Calculated properties

- hexafluoroacetylacetone (enol) adsorbed on bare cubic TaN(100), distorted, coverage 0.65 per nm², intact: vdW-DF2 (remark: the thin slab distorts; the surface is metastable, as it has a lower form) shortest O-Ta bond length between adsorbate and surface 2.09 angstrom
- H2O(ads) on clean Ta(110), associative (non-dissociative) adsorption at 0.81 nm⁻²: r2SCAN+rVV10 (remark: at best metastable, as a reacted form is lower in r2SCAN+rVV10) shortest O-Ta bond length between adsorbate and surface 2.41 angstrom, maximum adsorption-induced O–H bond length change 0.013 angstrom